* orthorhombic La$_{3}$Fe$_{8}$B$_{6}$ (Fmmm): r²SCAN Fermi-level density of states 0.30 per eV per atom